Calculated properties

At the r2SCAN+rVV10 level, As [Cmce] (remark: doubtful: it relaxed to a cell whose proportions differ from the given one's by over 8%) shows a lowest optical phonon frequency at Γ (imaginary shown as negative) of 55.49 cm-1. At the HSE06 level, BaLiP [P-62m] shows a calculated minimum direct band gap of 1.395 eV. At the PET-OMat-S (machine-learned potential) level, Si3N2P2 [P21/m] shows a volume per atom of 14.9 Å3/atom. At the PBEsol level, Ni3Co4Fe7 [Pm] (strained +1.5% in shear between [001] and [010]) shows a DOS near E_F (about ±0.4 eV) of 1.127 states/eV per atom, a spin polarization near E_F of -28.05 %, a maximum local spin moment of 2.529 μB, an elastic strain energy of 0.987 meV per atom and a shear stress component of 1.954 GPa. According to PET-OMAD-S (machine-learned potential), Zn4SnSeTe4 [R3m] (remark: without LO-TO splitting) has a top zone-centre optical mode of 188 cm-1. At the rev-vdW-DF2 level, La2PtAlSn2 [Imm2] shows a DOS near E_F (about ±0.2 eV) of 0.665 states/eV per atom. At the PBE level, ZnFe6Si [P2/m] (uniaxial strain ε = -0.8% along [100]) shows a net magnetic moment μ of 1.65 μB/atom. At the vdW-DF-C09 level, D022 tantalum trialuminide (uniaxial strain ε = -2% along [001]) shows a calculated E_g of 0.00 eV. As measured, unstrained TaAl3 (I4/mmm) has a band gap of 0 eV (metallic, no gap). According to PBEsol+SOC, an atomically thin sheet of ReTiSe4 has a DOS near E_F (about ±0.2 eV) of 0.406 states/eV per atom. According to PBEsol, GeSi14C [P3m1] has a formation energy per atom of 0.14 eV atom⁻¹. At the GFN1-xTB (tight binding) level, SnGe4Si [Imm2] ((001) biaxial strain, ε = +2%) shows an elastic strain energy of 5.740 meV per atom and a half-trace of the in-plane stress tensor (compression negative) of 1.786 GPa. According to SevenNet-l3i5 (machine-learned potential), TiNb2TaO8 [Pm] has a formation energy per atom of -2.62 eV atom⁻¹.